| compound | symmetry | system | functional | remark | result |
|---|---|---|---|---|---|
| one Cu atom on free-standing graphene with a six-atom hole (one ring) whose 6 rim atoms are replaced by O | - | at the transition state for passing through | r²SCAN+rVV10 | - | distance from the sheet's mid-plane 0.00 Å; q_Bader(Cu) 0.34 e; minimum Cu–O distance 2.23 Å; deformation energy, E_def, of the 2D sheet 0.03 eV |
| a-In-Ga-O (In:Ga = 3:1) containing an H_i defect | - | EF at the CBM, referenced to ½H2 | HSE06 | a learned potential made the glass; not checked against measurements | σ(E_f) over sites, q = +1 0.19 eV |
| an isolated pair of neutral O and Kr atoms | - | lowest electronic state found, relative to the separate atoms | scalar-relativistic PBE0 | not checked against measurements | E_int at R = 0.15 Å 9609.2 eV; E_int at R = 0.2 Å 5566.4 eV; E_int at R = 0.25 Å 3592.5 eV; E_int at R = 0.3 Å 2382.5 eV; E_int at R = 0.35 Å 1624.3 eV; E_int at R = 0.4 Å 1141.2 eV |
| film of HfO2 on SiO2-covered Si(110) | - | O atom (bonded to 1 Si at 1.62 Å and 1 Hf at 2.03 Å with an angle of 124°; 2.9 Å from the defect's centre; 0.8 Å into the amorphous HfO2 from the SiO2/HfO2 interface nearest the channel's upper face) at an O vacancy (charge 0; 1.6 Å into the amorphous SiO2 from the SiO2/HfO2 interface nearest the channel's upper face) in a stack | HSE06 ΔSCF | atoms' shifts narrowly missed their lab check; one small model of the interface; includes this model's interface dipole | O 1s XPS chemical shift from the mean line inside the amorphous SiO2 on the top face of the channel in the defect-free stack -1.11 eV |
| reaction Co(C2H4)2⁺(g) → Co(C2H4)(g) + C2H4⁺(g) | - | - | ωB97M-V//ωB97X-D3(BJ) | not checked against measurements; unsure, as CCSD(T) disagrees; the double hybrid and the other functionals disagree; a ground state's spin is unsure; spin-contaminated | dissociation energy (T = 0 K) 6.03 eV |
| wurtzite AlN(0001) thin-film capacitor with its top and bottom Pt(111) electrodes shorted together | - | 10 cation planes thick, fcc Pt strained to fit the film, abrupt single-domain model, at the interface that the polarization points toward | r²SCAN+rVV10 | not checked against measurements; an electrode reconstructed | areal number density of film Al to electrode Pt contacts 24.0 per nm²; closest Al(film)···Pt(electrode) contact 2.49 Å; interatomic distance averaged over Al(film)···Pt(electrode) contacts 2.74 Å |
| the gas-phase dissociative ionization e⁻ + RuCl2Br2 → RuClBr2⁺ + Cl + 2 e⁻ | - | - | B2GP-PLYP-D3(BJ)//ωB97X-D3(BJ) | not checked against measurements; a ground state's spin is unsure | reaction threshold energy from thermochemistry at 0 K 11.67 eV |
| F⁻-induced Ge-Si bond rupture with NH4⁺ present in the Ge(SiH3)(OH)2-SiH3 cluster model of SiGe in aqueous media | - | 3 additional explicit water molecules, 1 M preassociated etchant, associative pathway | r²SCAN-D4/SMD//B3LYP-D4 | this method missed its lab check | Gibbs free energy of the reactant complex relative to the separated reactants at 25 °C 9.3 kJ mol⁻¹; Gibbs free energy of the first transition state (Ge-F bond formation) relative to the separated reactants at 25 °C 30.3 kJ mol⁻¹; Gibbs free energy at 25 °C of adduct intermediate Int1 referenced to the infinitely separated reactants 24.3 kJ mol⁻¹; Gibbs energy at 25 °C of the second transition state, where the germanium–silicon bond breaks, referenced to infinitely separated reactants 125.1 kJ mol⁻¹; ΔG of the second intermediate vs. separated reactants (bond broken, new group bound to the center, 25 °C) 116.5 kJ mol⁻¹; free energy of the third transition state (2 hydrogen transfers) relative to the isolated reactants at 25 °C 119.3 kJ mol⁻¹ |
| C | Fd-3m | Ga on C's site | r²SCAN | - | Bader charge of the Ga atom in charge state 0 1.34 e; Bader charge of the Ga atom in charge state -1 1.33 e |
| one K atom on free-standing graphene with a Stone-Wales defect | - | - | r²SCAN+rVV10 | not checked against measurements | permeation barrier across the sheet, referenced to the landing site 11.85 eV |
| pair of neutral Ne and Nb atoms in vacuum | - | lowest-energy electronic solution found, head-on encounter, energy as ECM | scalar-relativistic LDA | not checked against measurements | minimum approach distance at an energy of 1 eV 1.866 Å; minimum approach distance at an energy of 3 eV 1.678 Å; minimum approach distance at an energy of 10 eV 1.438 Å; minimum approach distance at an energy of 30 eV 1.184 Å; minimum approach distance at an energy of 100 eV 0.898 Å; minimum approach distance at an energy of 300 eV 0.677 Å |
| Ti2AlC | P63/mmc | B trapped at a vacancy of Al | r²SCAN+rVV10 on rescaled r²SCAN geometries | not checked against measurements | log₁₀ cv for 50% B trapping at 100 °C (cv in vacancies per host atom) -14.7; log₁₀ cv for 50% B trapping at 400 °C (cv in vacancies per host atom) -8.8; log₁₀ cv for 50% B trapping at 800 °C (cv in vacancies per host atom) -6.1 |
| a-InGaZnO4 functionalized with OH at 6.9 groups/nm² | - | surface Zn atom (bonded to 4 O; 2.5 Å below the adsorbate-free surface's top heavy atom) beside intact adsorbed SiMe2(NMe2)2, θ = 0.86 nm⁻² | PBEsol ΔSCF on r²SCAN+rVV10 geometries | its lab check passed, but had no case like this; one small patch, and a learned potential made the glass; the surface is metastable, as it has a lower form; its calibration, in a metal, may not carry over; a bond of the surface opens | Zn 2p3/2 core-electron binding energy (CEBE) from the adsorbate-free substrate's vacuum level on a scale anchored to one measured line 1025.73 eV |
| Cl atom elimination from TaCl3(NH2) upon gas-phase electron capture to leave the TaCl2(NH2)⁻ anion | - | - | B2GP-PLYP-D3(BJ)//ωB97X-D3(BJ) | not checked against measurements; a ground state's spin is unsure | reaction threshold energy from thermochemistry at 0 K 3.58 eV |
| amorphous InGaZnO_x (In/Ga/Zn molar ratio 1/3/2) | - | Zn atom (neighbours O at 1.93, 1.96 and 1.98 Å; nearest metal Ga at 2.91 Å; 2.03 Å from the defect) at an O vacancy (charge +1; the missing O was bonded to 2 Ga and 1 Zn; nearest metals Ga at 1.9 Å, Zn at 2.0 Å, Ga at 2.2 Å, Ga at 3.7 Å and Zn at 3.9 Å) | r²SCAN | a learned potential made the glass; this form is never the stable one in HSE06 | s contribution to the local spin moment in the PAW sphere 0.027 electrons; atomic p spin population (PAW sphere) 0.031 electrons; net spin of d character in the atom's projector augmented-wave sphere 0.004 electrons |
| gas-phase dissociative ionization e⁻ + ZnEt2(OMe2) → ZnEt(OMe2)⁺ + C2H5 + 2 e⁻ | - | - | ωB97M-V//ωB97X-D3(BJ) | not checked against measurements | reaction threshold energy from thermochemistry at 0 K 8.03 eV |